{"compound": "Ga₂B₃NSb₄", "space_group": "R3m", "method": "r2SCAN", "volumetric mass density [g/cc]": 5.703, "average nearest-neighbor distance [Å]": 2.276, "unit cell dimension a [Å]": 3.290, "cell length c [Å]": 62.70, "avg. 1NN shell distance (Sb site) [Å]": 2.494}
{"compound": "Pt₂TaS₄Te₂", "space_group": "C2/m", "method": "r2SCAN", "volumetric mass density [g/cc]": 7.398, "average nearest-neighbor distance [Å]": 2.481, "unit cell dimension a [Å]": 18.68, "b [Å]": 3.619, "cell length c [Å]": 6.396, "angle between the a and c axes of the conventional cell [deg]": 97.65}
{"compound": "magnesium cobalt silicide Mg₂Co₂Si", "space_group": "P4/mbm", "method": "PBEsol", "volumetric mass density [g/cc]": 4.642, "average nearest-neighbor distance [Å]": 2.377, "unit cell dimension a [Å]": 5.749, "cell length c [Å]": 4.212, "mean bond length between the Si site and its 4 nearest neighbours [Å]": 2.222}
{"compound": "Ag₂SbOF₅", "space_group": "Imm2", "method": "HSE06", "volumetric mass density [g/cc]": 4.181, "average nearest-neighbor distance [Å]": 1.974, "b [Å]": 7.777, "mean bond length between the Sb site and its 6 nearest neighbours [Å]": 1.923}
{"compound": "CdAg₂GeSeTe₃", "space_group": "Aem2", "system": "Cm configuration, 42% heteroatomic pairs", "method": "r2SCAN", "volumetric mass density [g/cc]": 5.830, "average nearest-neighbor distance [Å]": 2.600, "unit cell dimension a [Å]": 8.796, "b [Å]": 8.908, "cell length c [Å]": 12.54}
{"compound": "RuCo₄ intermetallic", "space_group": "I4/m", "method": "PBEsol", "volumetric mass density [g/cc]": 10.43, "average nearest-neighbor distance [Å]": 2.455, "unit cell dimension a [Å]": 5.544, "cell length c [Å]": 3.490, "mean bond length between the Ru site and its 12 nearest neighbours [Å]": 2.480}
{"compound": "barium scandium ruthenium oxide Ba₃ScRu₂O₉", "space_group": "P3̄m1", "method": "r2SCAN", "volumetric mass density [g/cc]": 6.684, "average nearest-neighbor distance [Å]": 2.156, "unit cell dimension a [Å]": 5.724, "cell length c [Å]": 7.031, "mean bond length between the Ru site and its 6 nearest neighbours [Å]": 1.987}
{"compound": "Rh₄NiPtAl₆ intermetallic", "space_group": "P4/mmm", "method": "PBEsol", "volumetric mass density [g/cc]": 8.721, "average nearest-neighbor distance [Å]": 2.561, "unit cell dimension a [Å]": 2.934, "cell length c [Å]": 18.30, "mean bond length between the Ni site and its 8 nearest neighbours [Å]": 2.494}
{"compound": "La4SbS7", "space_group": "P-4m2", "method": "r2SCAN", "volumetric mass density [g/cc]": 5.240, "average nearest-neighbor distance [Å]": 2.919, "unit cell dimension a [Å]": 4.085, "cell length c [Å]": 17.12, "mean bond length between the Sb site and its 8 nearest neighbours [Å]": 3.124}
{"compound": "silver aluminum selenide", "space_group": "Pna2₁", "method": "HSE06", "volumetric mass density [g/cc]": 4.883, "average nearest-neighbor distance [Å]": 2.457, "unit cell dimension a [Å]": 6.978, "b [Å]": 8.415, "cell length c [Å]": 6.781, "mean bond length between the Se site and its 4 nearest neighbours [Å]": 2.537, "experiment": "AgAlSe2 (chalcopyrite, I-42d): density 5.07 g/cm³ (X-ray)"}
{"compound": "Fe2CoNi4", "space_group": "Imm2", "method": "PBEsol", "volumetric mass density [g/cc]": 9.053, "average nearest-neighbor distance [Å]": 2.452, "unit cell dimension a [Å]": 2.453, "b [Å]": 3.499, "cell length c [Å]": 17.33, "mean bond length between the Co site and its 12 nearest neighbours [Å]": 2.463}
{"compound": "TiCrSb", "space_group": "Pnma", "method": "PBEsol", "volumetric mass density [g/cc]": 7.268, "average nearest-neighbor distance [Å]": 2.628, "unit cell dimension a [Å]": 6.700, "b [Å]": 3.893, "cell length c [Å]": 7.766, "mean bond length between the Ti site and its 15 nearest neighbours [Å]": 3.114}
{"compound": "Y2Co2In", "space_group": "P4/mbm", "method": "PBEsol", "volumetric mass density [g/cc]": 7.149, "average nearest-neighbor distance [Å]": 2.584, "unit cell dimension a [Å]": 6.982, "cell length c [Å]": 3.912, "avg. 1NN shell distance (Co site) [Å]": 2.213}
{"compound": "chromium", "space_group": "P6₃/mmc", "method": "PBEsol", "volumetric mass density [g/cc]": 7.543, "average nearest-neighbor distance [Å]": 2.466, "unit cell dimension a [Å]": 2.466, "cell length c [Å]": 8.694, "mean bond length between the Cr site and its 12 nearest neighbours [Å]": 2.532, "experiment": "Cr (bcc, Im-3m): density 7.2 g/cm³ (293 K)"}
{"compound": "NiCu₄ intermetallic", "space_group": "P4₂/m", "method": "PBEsol", "volumetric mass density [g/cc]": 9.359, "average nearest-neighbor distance [Å]": 2.484, "unit cell dimension a [Å]": 5.638, "cell length c [Å]": 6.985, "mean bond length between the Ni site and its 12 nearest neighbours [Å]": 2.500}
{"compound": "HgAg₂SiO₄", "space_group": "I4̄", "method": "r2SCAN", "volumetric mass density [g/cc]": 7.759, "average nearest-neighbor distance [Å]": 1.920, "unit cell dimension a [Å]": 5.938, "cell length c [Å]": 6.172, "mean bond length between the Hg site and its 4 nearest neighbours [Å]": 2.278}